formula & space group & method & remark & result \\
\hline
W2Sn2Te5Se3 & Pm & rVV10 & - & density 7.019 g/cm³; mean distance to the nearest neighbour 2.712 Å; lattice constant a 6.328 Å; lattice constant b 3.686 Å; lattice constant c 15.04 Å; β of the conventional cell 93.16 ° \\
monoclinic Rb$_{2}$MgZnSTe$_{2}$ & Cm & r2SCAN meta-GGA & - & density 3.958 g/cm³; mean distance to the nearest neighbour 2.719 Å; lattice constant a 14.03 Å; lattice constant b 4.465 Å; lattice constant c 8.575 Å; β of the conventional cell 121.2 ° \\
orthorhombic MgIn$_{2}$Sc$_{3}$Cu$_{6}$ & Immm & r2SCAN meta-GGA & - & density 6.638 g/cm³; mean distance to the nearest neighbour 2.716 Å; lattice constant a 4.489 Å; lattice constant b 6.359 Å; lattice constant c 13.50 Å; mean distance from Mg to its 8 nearest neighbours 2.691 Å \\
cubic ordered Ba$_{0.5}$Sr$_{0.5}$ & Pm$\bar{3}$m & r2SCAN meta-GGA & - & density 3.083 g/cm³; mean distance to the nearest neighbour 4.285 Å; lattice constant a 4.948 Å; mean distance from the Sr site to its 8 nearest neighbours 4.285 Å \\
Ga4Si3GeTe4 & Cm & r2SCAN+rVV10 & - & density 4.876 g/cm³; mean distance to the nearest neighbour 2.478 Å; lattice constant a 23.38 Å; lattice constant b 4.002 Å; lattice constant c 6.921 Å; β of the conventional cell 95.66 ° \\
tetragonal LiAlS$_{2}$ & P$\bar{4}$m2 & r2SCAN meta-GGA & - & density 2.093 g/cm³; mean distance to the nearest neighbour 2.302 Å; lattice constant a 3.689 Å; lattice constant c 5.715 Å; mean distance from the Al site to its 4 nearest neighbours 2.269 Å \\
Cu2CdSnSeS3 & Cm & r2SCAN meta-GGA & - & density 5.036 g/cm³; mean distance to the nearest neighbour 2.368 Å; lattice constant a 7.983 Å; lattice constant b 7.986 Å; lattice constant c 6.790 Å; β of the conventional cell 125.7 ° \\
trigonal Ga$_{5}$AlP$_{6}$ & P3m1 & r2SCAN meta-GGA & - & density 3.825 g/cm³; mean distance to the nearest neighbour 2.360 Å; lattice constant a 3.846 Å; lattice constant c 19.02 Å; mean distance from the P site to its 4 nearest neighbours 2.363 Å \\
orthorhombic MgGaPO & Pca2$_{1}$ & r2SCAN meta-GGA & - & density 3.667 g/cm³; mean distance to the nearest neighbour 2.077 Å; lattice constant a 6.157 Å; lattice constant b 7.027 Å; lattice constant c 5.903 Å; mean distance from the P site to its 4 nearest neighbours 2.371 Å \\
trigonal Pt$_{2}$CuAl$_{3}$ & P$\bar{3}$m1 & r2SCAN meta-GGA & - & density 10.61 g/cm³; mean distance to the nearest neighbour 2.580 Å; lattice constant a 4.283 Å; lattice constant c 5.270 Å; mean distance from the Pt site to its 8 nearest neighbours 2.627 Å \\
hexagonal TiNi$_{2}$Ge & P6$_{3}$/mmc & r2SCAN meta-GGA & - & density 7.650 g/cm³; mean distance to the nearest neighbour 2.425 Å; lattice constant a 3.947 Å; lattice constant c 7.656 Å; mean distance from the Ti site to its 8 nearest neighbours 2.594 Å \\
SrAg2Al3 & P6/mmm & r2SCAN meta-GGA & - & density 5.272 g/cm³; mean distance to the nearest neighbour 2.824 Å; lattice constant a 5.630 Å; lattice constant c 4.410 Å; mean distance from the Ag site to its 6 nearest neighbours 2.739 Å \\
HfGe5N8 & F-43m & r2SCAN meta-GGA & - & density 7.357 g/cm³; mean distance to the nearest neighbour 1.965 Å; lattice constant a 8.388 Å; mean distance from Ge to its 4 nearest neighbours 1.983 Å; mean distance from Hf to its 4 nearest neighbours 2.010 Å \\
cubic YTiIrZn & F$\bar{4}$3m & r2SCAN meta-GGA & - & density 9.089 g/cm³; mean distance to the nearest neighbour 2.860 Å; lattice constant a 6.605 Å; mean distance from the Ti site to its 8 nearest neighbours 2.860 Å \\
monoclinic Rb$_{5}$InC$_{2}$O$_{6}$F$_{2}$ & Pm & r2SCAN meta-GGA & - & density 3.873 g/cm³; mean distance to the nearest neighbour 1.949 Å; lattice constant a 7.450 Å; lattice constant b 6.006 Å; lattice constant c 7.573 Å; β of the conventional cell 117.6 ° \\
orthorhombic Mn$_{3}$FeCo$_{2}$Ni$_{2}$ & C222 & GGA-PBEsol & doubtful & density 8.880 g/cm³; mean distance to the nearest neighbour 2.447 Å; lattice constant a 4.906 Å; lattice constant b 7.083 Å; lattice constant c 4.906 Å; mean distance from Mn to its 12 nearest neighbours 2.471 Å \\